Calculated properties

Task: estimate the rev-vdW-DF2 result for Co(CH2CHCH) adsorbed on the Co/Si termination of CoSi2(110) (remark: some starts fell apart, so it may be short-lived).
Answer: Bader charge on the adsorbate (net) -1.48 e, adsorption-induced work function change at a coverage of one adsorbate per 1.21 nm² -0.42 eV and upper end of the adsorbate's harmonic vibrational spectrum 3020 cm⁻¹

Q: What does r2SCAN meta-GGA give for Sn-doped InSb (F-43m, 4.5×10²⁰ cm⁻³, 3.12% of Sb sites substituted) (periodic array of neutral dopants, at the undoped r2SCAN+rVV10 lattice) (remark: the same calculation in HSE06 missed its lab check)?
A: The relative spin-orbit correction to the hole conductivity mass (host bands held rigid, equal hole density) is 25 %.

Q: What does HSE06-D3(BJ)//r2SCAN+rVV10 with a ωB97M-V cluster correction give for the etch step (*Ge)2(*GeH)GeH + H(g) → (*Ge)(*GeH)GeH2 + *Ge• (H• breaking the Ge-Ge back bond) on Ge(100)(2×1)-H, one H atop each dimer atom (1.28 nm² cell) (remark: not checked against measurements)?
A: The ΔE from the separated reactants to the product is -1.03 eV.

Q: What does r2SCAN on HSE06 geometries give for the W_Ga defect in gallium nitride (charge +2, spin 1/2, about Cs symmetry, nucleus: Ga with 4 N at 1.92 to 2.01 Å, 3.23 Å from the atom with the most spin)?
A: The ⁶⁹Ga quadrupolar coupling constant CQ is 24.2 MHz and the site spin magnetisation (Voronoi-cell integration) is 0.017 electrons.

Task: estimate the LAK on r2SCAN geometries result for an O atom (bonded to 1 In and 2 Ga; 3.32 Å from the defect) at an O vacancy with one H 2.3 Å away (charge -1; as H on metal; the missing O was bonded to 1 In and 3 Ga; the metals nearest to the vacant site are Ga at 1.6 Å, Ga at 1.7 Å, Ga at 2.3 Å, In at 2.7 Å and Ga at 3.3 Å) in a-In-Ga-O (cation ratio In:Ga = 1:2) (remark: such values missed their lab check; a learned potential made the glass; metals trap two of the electrons, and in HSE06 such forms are almost never as stable as charge +1).
Answer: ¹⁷O quadrupole coupling constant (C_Q) 5.42 MHz

Task: estimate the ωB97M-V/C-PCM//B3LYP-D4 result for the aqueous reaction HF + Si(OH)3(Si(GeH3)2(SiH3)) → SiF(OH)3 + SiH(GeH3)2(SiH3) (undissociated molecules at 1 mol/L in pure water, no explicit solvent) (remark: checked against only a few measurements).
Answer: Gibbs free energy of reaction at 25 °C -150.6 kJ mol⁻¹

Task: estimate the HSE06 hybrid DFT result for the Al_Ge–Y_Ge complex in alpha-quartz germanium dioxide (charge -1, spin 1/2, about C1 symmetry, nucleus: Ge with 4 O at 1.72 to 1.75 Å, 3.09 Å from the atom with the most spin) (remark: the isotropic part lacks core polarization).
Answer: principal HFCC A(⁷³Ge), smallest in magnitude 0.35 MHz, principal HFCC A(⁷³Ge), intermediate in magnitude 0.55 MHz and germanium-73 hyperfine interaction along the principal axis of strongest coupling 0.58 MHz

Task: estimate the DFT (PBEsol) result for the band of the symmetric C-H stretch of CH3 bonded to Si (3 modes per cell) at the reacting site before the step O-SiMe3* + Al2Me6 → O-Al2Me5* + SiMe4 (earlier: SiMe3(NMe2) binds at O-H and loses NMe2 as HNMe2) on hydroxylated α-Al2O3(0001), with 15.3 bridging OH per nm² (1.4 nm² cell) (remark: such values missed their lab check in r2SCAN+rVV10).
Answer: harmonic band position averaged over modes with intensities as weights 2936 cm⁻¹

Q: What does HSE06 on r2SCAN geometries give for a Ga atom (bonded to 4 O; 3.77 Å from the defect) at an O vacancy (charge +2; the missing O was bonded to 1 In, 1 Ga and 1 Zn; nearest metals Ga at 2.1 Å, Zn at 2.1 Å, In at 2.2 Å, Ga at 3.1 Å and Ga at 3.3 Å) in non-crystalline In–Ga–Zn oxide with [In]:[Ga]:[Zn] = 3:2:1 (remark: such values missed their lab check; a learned potential made the glass)?
A: The C_Q(⁷¹Ga) is -18.6 MHz.

Task: estimate the LAK with a full core hole on r2SCAN geometries result for an O atom (neighbours Ga at 1.86 Å (which has 4 O), Zn at 2.07 Å (4 O), Zn at 2.19 Å (4 O), In at 2.20 Å (5 O); 2.89 Å from the defect) at an O vacancy (charge 0; the missing O was bonded to 1 In, 1 Ga and 2 Zn; nearest metals Zn at 1.8 Å, In at 1.9 Å, Zn at 1.9 Å, Ga at 2.5 Å and Zn at 3.4 Å) in non-crystalline In–Ga–Zn oxide with [In]:[Ga]:[Zn] = 1:1:2 (remark: such values missed their lab check; a learned potential made the glass).
Answer: shift in the O K-edge absorption threshold with respect to the same atom without the defect 0.04 eV and change in oxygen K-edge X-ray absorption centroid energy from that of the same atom without the defect -0.27 eV

Q: What does PBEsol on rescaled r2SCAN geometries give for a free-standing 0.87 nm thick (111) film of TiSi2 in Fddd (with a the shortest axis and c the longest, 14 atomic layers, both faces Si-terminated and cut 0.28 Å above the next Si layer, with 4.4 Cl atoms/nm² adsorbed in an ordered layer on the top face) (remark: this method missed its lab check on elements' work functions)?
A: The WF (avg. of top and bottom faces) is 4.88 eV.

Q: What does r2SCAN ΔSCF on r2SCAN+rVV10 geometries give for a surface O atom (bonded to H and Hf, and to Hf of the adsorbate; accepting an H bond from O; 1.7 Å below the adsorbate-free surface's top heavy atom) beside the adsorbed product of the step O-Hf(C5H5)(NMe2)2* + H2O → O-Hf(C5H5)(NMe2)(OH)* + HNMe2 (earlier: HfCp(NMe2)3 binds at O-H and loses NMe2 as HNMe2) on amorphous HfO2 with a surface OH density of 6.7 nm⁻² (coverage 0.84 per nm²) (remark: its lab check passed, but had no case like this; one small patch, and a learned potential made the glass; the product may have lower forms)?
A: The binding energy Eb of the oxygen 1s level with respect to the vacuum level of the surface without adsorbates (calibrated to one measured line) is 535.83 eV, the O 1s binding energy shift relative to the substrate peak is 1.49 eV, the initial-state contribution to the substrate-referenced oxygen 1s binding-energy shift is 0.62 eV and the O 1s core-level shift from the substrate line (final-state part only) is 0.87 eV.

Task: estimate the rev-vdW-DF2 result for an ordered monolayer of the phosphonic acid C7H9O3P (R-PO(OH)2 → RPO3H* + H*, R = benzyl, H* on a surface anion) on bare AlN(10-10) (2.59 molecules per nm², 2 per cell) (remark: protons moved, so the layer isn't quite the equation's product).
Answer: average number of molecule–surface bonds 2 per molecule and average O(molecule)–Al(surface) bond distance 1.78 Å

Q: What does r2SCAN with HSE06 band edges give for the Se_N defect in orthorhombic tantalum(V) nitride (on the 8f site with 3 Ta neighbours at a mean 2.01 Å) (remark: this method missed its lab check)?
A: The (+1/+3) level relative to the valence band maximum is 0.98 eV and the (+1/+3) level's depth below the conduction band minimum is 1.29 eV.

Q: What does r2SCAN meta-GGA give for an In atom (neighbours O at 2.08, 2.11, 2.11, 2.16, 2.23 and 2.35 Å; nearest metal In at 3.20 Å; 3.78 Å from the defect) at an O vacancy holding one H (charge 0; as H on metal; the missing O was bonded to 1 In and 2 Ga; nearest metals Ga at 1.8 Å, Ga at 2.2 Å, In at 2.4 Å, In at 3.2 Å and In at 3.7 Å) in a-InGaZnO4 (cooling rate 3 K/ps) (remark: a learned potential made the glass; it may ionize in a larger cell; this form is never the stable one in HSE06)?
A: The local s spin magnetization inside the PAW sphere is 0.003 electrons, the p-orbital spin population in the atom's PAW sphere is 0.001 electrons and the d-orbital spin population in the atom's PAW sphere is 0.000 electrons.

Task: estimate the r2SCAN+rVV10 result for an O atom (bonded to C) of intact adsorbed CO on pristine In0.5Ga0.5As(110) (coverage 0.69 per nm²) (remark: the alloy is an ordered stand-in).
Answer: r(O-C) 1.13 Å and z coordinate relative to the highest non-hydrogen atom of the slab without adsorbate 2.2 Å